hybrid DFT (HSE06) run on Nd₂PmIn₃Te₆ (space group C2/m) (remark: 4f levels left out) finished: calculated E_g = 0.12 eV
DFT (r2SCAN) run on LiB (space group P6₃/mmc) finished: calculated E_g = 0.00 eV
hybrid DFT (HSE06) run on RbAgPb₂Br₆ (space group R3) finished: calculated E_g = 3.34 eV
hybrid DFT (HSE06) run on Y2OSe2 (space group Ibam) finished: calculated E_g = 1.27 eV